First-principles data

formula  system  functional  remark  result
reaction Ir(C2H4)2(acac)* → Ir(C2H4)(acac)* + C2H4* on Ir(111) precovered with 7.4 O per nm²  1.61 nm² cell, acac: acetylacetonate  harmonic transition-state theory on r2SCAN+rVV10//rev-vdW-DF2  the same calculation in rev-vdW-DF2 missed its lab check on clean surfaces' barriers; may be too fast, as any rise to the separated fragments isn't counted  log10 of the forward rate constant in s⁻¹ at 200 °C 3.1; log10 of the forward rate constant in s⁻¹ at 300 °C 5.3; log10 of the forward rate constant in s⁻¹ at 400 °C 6.8
the reaction BH3* → BH2* + H* on Mo(110) precovered with 2.3 (Cp) per nm²  1.75 nm² cell  harmonic transition-state theory on optB88-vdW//rev-vdW-DF2  the same calculation in rev-vdW-DF2 missed its lab check on clean surfaces' barriers; the barrier may be too high, as the path starts above the reactants' lowest state  log10 of the forward rate constant in s⁻¹ at 200 °C 8.2; log10 of the forward rate constant in s⁻¹ at 300 °C 9.1; log10 of the forward rate constant in s⁻¹ at 400 °C 9.8; log10 of the backward rate constant in site⁻¹ s⁻¹ at 300 °C and unit coverages 7.7
CH₃OH* → CH₃O* + H* step on an Rh(111) slab with 2.5 Me-amd per nm² already adsorbed  1.57 nm² cell, Me-amd: N,N'-dimethylacetamidinate  harmonic transition-state theory on rev-vdW-DF2  this method missed its lab check on clean surfaces' barriers  log10 of the forward rate constant in s⁻¹ at 200 °C 5.4; log10 of the forward rate constant in s⁻¹ at 300 °C 6.4; log10 of the forward rate constant in s⁻¹ at 400 °C 7.2; log10 of the backward rate constant in site⁻¹ s⁻¹ at 300 °C and unit coverages 6.7
reaction Ru(chd)(CO)* → Ru(chd)* + CO* on Ru(10-15)  chd: 1,3-cyclohexadiene  harmonic transition-state theory on optB88-vdW//rev-vdW-DF2  the same calculation in rev-vdW-DF2 missed its lab check on barriers; an adsorbate's ring lies on the surface, and has nearly left its metal  log10 of the forward rate constant in s⁻¹ at 200 °C 13.0; log10 of the forward rate constant in s⁻¹ at 300 °C 13.1; log10 of the forward rate constant in s⁻¹ at 400 °C 13.1
dissociation of adsorbed CH₃CH₂CHC into adsorbed CH₃CHCHC and H on the Al/Ru-terminated RuAl(110) surface  -  harmonic transition-state theory on optB88-vdW//rev-vdW-DF2  the same calculation in rev-vdW-DF2 missed its lab check on barriers  log10 of the forward rate constant in s⁻¹ at 200 °C 6.2; log10 of the forward rate constant in s⁻¹ at 300 °C 7.2; log10 of the forward rate constant in s⁻¹ at 400 °C 8.0; log10 of the backward rate constant in site⁻¹ s⁻¹ at 300 °C and unit coverages 4.6
splitting of CH₂CN* into CH₂* + CN* on the mixed hafnium/nitrogen-terminated HfN(100) surface  -  harmonic transition-state theory on r2SCAN+rVV10//rev-vdW-DF2  the same calculation in rev-vdW-DF2 missed its lab check on barriers  log10 of the forward rate constant in s⁻¹ at 200 °C -2.0; log10 of the forward rate constant in s⁻¹ at 300 °C 0.5; log10 of the forward rate constant in s⁻¹ at 400 °C 2.3; log10 of the backward rate constant in site⁻¹ s⁻¹ at 300 °C and unit coverages 4.1
reaction MoH2(cyclo[CCHCHCHCH])(Cp)* → MoH2(Cp)* + cyclo[CCHCHCHCH]* on Si-terminated hexagonal MoSi2(10-11)  -  harmonic transition-state theory on r2SCAN+rVV10//rev-vdW-DF2  the same calculation in rev-vdW-DF2 missed its lab check on barriers  log10 of the forward rate constant in s⁻¹ at 200 °C 9.9; log10 of the forward rate constant in s⁻¹ at 300 °C 10.4; log10 of the forward rate constant in s⁻¹ at 400 °C 10.8; log10 of the backward rate constant in site⁻¹ s⁻¹ at 300 °C and unit coverages 3.5
the reaction Zr(CH3O)(MeCp)2(CH3)* → Zr(cyclo[C(CH2)CHCHCHCH])(CH3O)(MeCp)(CH3)* + H* on Si-terminated ZrSi2(021) (axes c < a < b)  -  harmonic transition-state theory on optB88-vdW//rev-vdW-DF2  the same calculation in rev-vdW-DF2 missed its lab check on barriers  log10 of the forward rate constant in s⁻¹ at 200 °C -1.2; log10 of the forward rate constant in s⁻¹ at 300 °C 1.2; log10 of the forward rate constant in s⁻¹ at 400 °C 2.9; log10 of the backward rate constant in site⁻¹ s⁻¹ at 300 °C and unit coverages -0.9; log10 of the reaction probability per gas-surface collision at 300 °C -5.7